Crystal  Space group  Case  Theory  Remark  Density of states within about 0.4 eV of the Fermi level [states/eV per atom]
ordered Ga0.5Al0.5As  P-3m1  Zn dopant on a Ga site, substituted fraction x = 1/9  PBEsol  doubtful  0.385
MgCoAs  Pnma  -  HSE06  -  0.416
Sr4Zn2AlSi5  P-6m2  Ga dopant on a Zn site, substituted fraction x = 1/6  r2SCAN  doubtful: the cells may differ in a second way, such as a distortion that only some of them made, so their differences needn't come from the stated change  0.343
Zr2Nb3Fe  R-3m  Sc dopant on a Nb site, 16.7% Sc doping  r2SCAN+rVV10  -  0.858
Au3AgSn3  R-3  Cd dopant on an Ag site, substituted fraction x = 1/4  SCAN+rVV10  -  0.344
Pt6Cu5Al  C2/m  Zn dopant on a Cu site (site 3 of 3), substituted fraction x = 1/15  HSE06  -  0.311
YPd2Al3  P6/mmm  Ni substituting for Al, 1 in 18  r2SCAN  -  0.437
Sr2Au4Ge3As  C222  Pb dopant on a Ge site (4-fold site), substituted fraction x = 1/9  r2SCAN  -  0.360